DFT results

With transition-state theory on optB88-vdW//r2SCAN+rVV10 (no better than guessing on published processes), we obtain for the initial uptake of (1,3-cyclohexadiene)(p-cymene)ruthenium with no inhibitor on bare Co(0001) vs. a-SiO₂ (4.1 OH/nm²) (precursor at 10 Pa) (remark: r2SCAN+rVV10 missed its lab check on sticking probabilities; first steps on ideal surfaces, not a film's selectivity; one patch of a glass that a learned potential made; the limits are for a further step that takes 1 s or no time; the slab has a lower form; this approach missed its lab check on selectivity; uptake on SiO2 may be too low) a minimum log10 ratio of the uptake rate on Co(0001) to that on SiO₂ at 150 °C of -0.7, a minimum log10 ratio of the uptake rate on Co(0001) to that on SiO₂ at 250 °C of -1.5, a minimum log10 ratio of the uptake rate on Co(0001) to that on SiO₂ at 350 °C of -1.6, an upper bound for the uptake rate on Co(0001) relative to that on SiO₂, as log10, at 150 °C of 3.4, an upper bound for the uptake rate on Co(0001) relative to that on SiO₂, as log10, at 250 °C of 5.7 and an upper bound for the uptake rate on Co(0001) relative to that on SiO₂, as log10, at 350 °C of 6.7.